InAs (F-43m), sheared along [11-2] on the (111) plane with hydrostatic pressure held at 4 GPa, remaining stresses relaxed, stress and strain referenced to the hydrostatically compressed crystal / r2SCAN / bond distance r_In–As (bond with the largest elongation, shear strain 17.5%) 2.614 Å / bond distance r_In–As (bond with the largest elongation, shear strain 21%) 2.619 Å / bond distance r_In–As (bond with the largest elongation, shear strain 24.5%) 2.625 Å / bond distance r_In–As (bond with the largest elongation, shear strain 28%) 2.631 Å / bond distance r_In–As (bond with the largest elongation, shear strain 31.5%) 2.637 Å / bond distance r_In–As (bond with the largest elongation, shear strain 35%) 2.644 Å